m-hafnium oxide, strontium-tin pair (Sr<sub>Hf</sub>–Sn<sub>Hf</sub>)
functional: HSE06 hybrid DFT
remark: the host may rearrange around Sn_Hf–Sr_Hf(+1); a lower state of Sn_Hf–Sr_Hf(+1) may be missing; the host may rearrange around Sr_Hf(+1)
binding energy (energy cost of separating the pair) for Sn<sub>Hf</sub><sup>×</sup> + Sr<sub>Hf</sub><sup>•</sup> -> (Sn<sub>Hf</sub>-Sr<sub>Hf</sub>)<sup>•</sup>: 0.31 eV

1T-zirconium disulfide [P-3m1], zirconium-site tantalum
functional: HSE06 hybrid DFT
luminescence band width at 300 K for capture of a hole by the defect with charge 0: 0.31 eV

CsVF4 [P2/c], (010) surface, ending in Cs over Cs and 4 F
functional: r2SCAN+U
E<sub>surf</sub>: 0.4 J/m2

CdC<sub>10</sub>N<sub>2</sub>H<sub>8</sub>I<sub>2</sub> [Cmmm], (010) surface, H<sub>2</sub>I termination above 2 H
functional: r2SCAN+rVV10
E<sub>surf</sub>: 0.1 J/m2

Ba<sub>2</sub>Sr<sub>3</sub>As<sub>4</sub> [P2<sub>1</sub>/c], arsenic-site tellurium, site 4e at 0.4 0.53 0.68, in the growth that favours it most
functional: r2SCAN+rVV10 with HSE06 band edges
remark: further charges may be stable
formation energy with the Fermi level at midgap: 0.36 eV

MgBeSi<sub>2</sub>P<sub>4</sub> [I-4], magnesium-site terbium, in the growth that favours it most
functional: r2SCAN with HSE06 band edges
formation energy with the Fermi level at midgap: 1.92 eV

zinc hexafluorostannate [R-3], (0001) surface, a half layer of Zn termination above 3 F, from the bulk band edges
functional: HSE06 hybrid DFT
electron affinity χ: 5.7 eV

Ge<sub>4</sub>SeS<sub>3</sub> [Pm], (001) surface, S termination above Ge, Ge and Se, from the bulk band edges
functional: HSE06 hybrid DFT
electron affinity χ: 4.2 eV

NaCuZr<sub>2</sub>F<sub>11</sub> [P-1], (010) surface, a half layer of CuF<sub>2</sub> termination above F
functional: r2SCAN meta-GGA
theoretical E<sub>gap</sub> at the surface: 1.57 eV

Zn<sub>3</sub>BeSe<sub>4</sub> [P-43m], beryllium-site lithium, in the growth that favours it most
functional: r2SCAN with HSE06 band edges
remark: further charges may be stable
formation energy with the Fermi level at midgap: -0.34 eV

EuCdSn [P6<sub>3</sub>mc], (10-10) surface, CdSn termination above CdSn and, on the other side, 2 Eu termination above CdSn
functional: r2SCAN meta-GGA
mean specific surface energy: 1.04 J/m2
directionally averaged mean tensile surface stress f: 0.2 N/m

SbP<sub>5</sub>O<sub>14</sub> [Pnma], oxygen-site fluorine, site 4c at 0.47 0.25 0.17
functional: HSE06 hybrid DFT
remark: further charges may be stable
(−/+) transition level above the valence band: 3.88 eV
(−/+) transition level below the conduction band: 2.44 eV